Computed values

At the PET-OMat-S (machine-learned potential) level, tetragonal indium bismuthide in P4/nmm (-3.6% biaxial strain parallel to (100), zero out-of-plane strain) shows an energy relative to the unstrained cell of 21.68 meV/atom and a mean in-plane stress, positive in tension of -3.087 GPa.
According to CHGNet 0.3.0 (machine-learned potential), orthorhombic Hg$_3$MgS$_4$ in Amm2 ([001], [010] shear strain component = +3.6%) has an energy relative to the unstrained cell of 1.193 meV/atom and a shear stress of 0.426 GPa.
According to rev-vdW-DF2, rhombohedral zinc cyanamide in R-3m (-1% [1-100] uniaxial strain) has an energy relative to the unstrained cell of 0.408 meV/atom and a uniaxial stress, positive in tension of -1.135 GPa.
At the DFT (PBEsol) level, orthorhombic PtNi in Pmmn (+1% [001] uniaxial strain) shows an energy relative to the unstrained cell of 0.897 meV/atom and a uniaxial stress, positive in tension of 1.915 GPa.
At the DFT (r2SCAN) level, FeSi-type RuSi in P213 (-0.75% biaxial strain in the (111) plane) shows an energy relative to the unstrained cell of 2.198 meV/atom and a mean in-plane stress, positive in tension of -3.635 GPa.
According to r2SCAN+D3(BJ), AuCl3 in P21/c (-0.5% biaxial strain in the (001) plane) has an energy relative to the unstrained cell of 0.149 meV/atom and a mean in-plane stress, positive in tension of -0.051 GPa.
At the optPBE-vdW level, rhombohedral Sb$_8$S$_9$ in R-3m (-2.4% [1-100] uniaxial strain) shows an energy relative to the unstrained cell of 3.069 meV/atom and a uniaxial stress, positive in tension of -1.526 GPa.
According to r2SCAN+SOC, orthorhombic HfRhP in Pnma (+3% biaxial strain parallel to (001)) has an energy relative to the unstrained cell of 29.67 meV/atom and a mean in-plane stress, positive in tension of 10.07 GPa.
At the hybrid DFT (HSE06) level, hexagonal Ti$_4$AlN$_3$ in P6$_3$/mmc (+3% biaxial strain parallel to (10-10)) shows an energy relative to the unstrained cell of 26.99 meV/atom and a mean in-plane stress, positive in tension of 12.31 GPa.
According to EAM (force field), tetragonal Ag$_3$Cu$_4$ in I4/mmm (-3% biaxial strain parallel to (001), zero out-of-plane strain) (remark: doubtful: it relaxed to a cell whose proportions differ from the given one's by over 8%) has an energy relative to the unstrained cell of 25.68 meV/atom and a mean in-plane stress, positive in tension of -10.81 GPa.
At the DFT (r2SCAN) level, monoclinic Zr$_8$Co$_2$N in C2/m (-1.2% [010] uniaxial strain) shows an energy relative to the unstrained cell of 1.368 meV/atom and a uniaxial stress, positive in tension of -1.952 GPa.
At the SOGGA level, rhombohedral In$_5$N$_2$As$_2$Sb in R3m (-1% [0001] uniaxial strain) shows an energy relative to the unstrained cell of 0.801 meV/atom and a uniaxial stress, positive in tension of -1.067 GPa.
At the DFT (PBEsol) level, Ruddlesden–Popper Sr3Ti2O7 in I4/mmm (-0.75% biaxial strain in the (100) plane) shows an energy relative to the unstrained cell of 1.637 meV/atom and a mean in-plane stress, positive in tension of -2.514 GPa.
At the PET-OMAD-S (machine-learned potential) level, trigonal ZrNbCAs in P-3m1 (+2.4% biaxial strain parallel to (10-10), zero out-of-plane strain) shows an energy relative to the unstrained cell of 22.48 meV/atom and a mean in-plane stress, positive in tension of 9.379 GPa.
According to rVV10, TiPtS2Se2 in P-3m1 (-1.5% biaxial strain in the (11-20) plane) has an energy relative to the unstrained cell of 2.752 meV/atom and a mean in-plane stress, positive in tension of -1.435 GPa.
According to DFT (r2SCAN), CrPd3 in I4/mmm (-1.6% biaxial strain in the (001) plane) (remark: doubtful) has an energy relative to the unstrained cell of 3.644 meV/atom and a mean in-plane stress, positive in tension of -2.610 GPa.
At the DFT (r2SCAN) level, orthorhombic GeSi$_2$O$_6$ in C222 (+1.6% biaxial strain parallel to (001)) shows an energy relative to the unstrained cell of 2.531 meV/atom and a mean in-plane stress, positive in tension of 1.958 GPa.
At the PET-OMat-S (machine-learned potential) level, Cr8Ir in I4/mmm (+3% uniaxial strain along [001], other dimensions held) shows an energy relative to the unstrained cell of 12.31 meV/atom and a uniaxial stress, positive in tension of 10.52 GPa.
According to rVV10, In2Al5GaTe4S4 in Cm (+3.6% biaxial strain in the (100) plane, other dimensions held) has an energy relative to the unstrained cell of 19.21 meV/atom and a mean in-plane stress, positive in tension of 2.831 GPa.
According to DFT (PBEsol), monoclinic AgBi$_2$S$_3$Cl in P2$_1$/m (+2% biaxial strain parallel to (001), zero out-of-plane strain) has an energy relative to the unstrained cell of 5.570 meV/atom and a mean in-plane stress, positive in tension of 2.145 GPa.
At the DFT (PBEsol) level, tetragonal MnCu$_4$Hg$_5$ in P4/mmm (+2.4% biaxial strain parallel to (001)) (remark: doubtful) shows an energy relative to the unstrained cell of 1.918 meV/atom.
At the WC level, orthorhombic tridymite (silica) in C222$_1$ (+1% [100] uniaxial strain) shows an energy relative to the unstrained cell of 0.178 meV/atom and a uniaxial stress, positive in tension of 0.515 GPa.
At the EAM (force field) level, γ′-trinickel aluminide in Pm-3m (-1% biaxial strain parallel to (001)) shows an energy relative to the unstrained cell of 1.203 meV/atom and a mean in-plane stress, positive in tension of -1.727 GPa.
At the PET-OMat-S (machine-learned potential) level, rhombohedral Fe$_4$NiGa$_2$ in R-3m (-0.75% biaxial strain parallel to (0001)) shows an energy relative to the unstrained cell of 1.450 meV/atom and a mean in-plane stress, positive in tension of -2.619 GPa.
According to rVV10, triclinic C$_6$F$_8$O$_4$ in P-1 (+1.5% [100] uniaxial strain) has an energy relative to the unstrained cell of 0.153 meV/atom and a uniaxial stress, positive in tension of 0.268 GPa.
According to DFT (r2SCAN), rhombohedral Na$_2$AgTlF$_6$ in R3 (-2% biaxial strain parallel to (11-20)) has an energy relative to the unstrained cell of 2.376 meV/atom and a mean in-plane stress, positive in tension of -1.063 GPa.
At the rSCAN level, LiF2H in R-3m (+1.5% biaxial strain in the (11-20) plane) shows an energy relative to the unstrained cell of 1.453 meV/atom and a mean in-plane stress, positive in tension of 2.512 GPa.
At the PET-OMat-S (machine-learned potential) level, tetragonal LaMnIn$_5$ in P4/mmm (-0.5% biaxial strain parallel to (100)) shows an energy relative to the unstrained cell of 0.434 meV/atom and a mean in-plane stress, positive in tension of -0.554 GPa.
According to PET-OMat-S (machine-learned potential), monoclinic InGaB$_4$As$_6$ in Cm (-1% [001] uniaxial strain) has an energy relative to the unstrained cell of 0.956 meV/atom and a uniaxial stress, positive in tension of -1.735 GPa.
According to B3LYP, cubic Mg$_6$Si$_2$NF in Fm-3m (-1.6% biaxial strain parallel to (111)) has an energy relative to the unstrained cell of 4.058 meV/atom and a mean in-plane stress, positive in tension of -2.548 GPa.
According to DFT (r2SCAN), trigonal Mg$_3$HgZn$_4$Se$_8$ in P3m1 (-3% biaxial strain parallel to (0001)) has an energy relative to the unstrained cell of 15.38 meV/atom and a mean in-plane stress, positive in tension of -3.366 GPa.
According to MACE-MPA-0 (machine-learned potential), tetragonal Sc$_3$TaCo$_4$ in P4/mmm (+2% biaxial strain parallel to (001), zero out-of-plane strain) has an energy relative to the unstrained cell of 11.87 meV/atom and a mean in-plane stress, positive in tension of 6.049 GPa.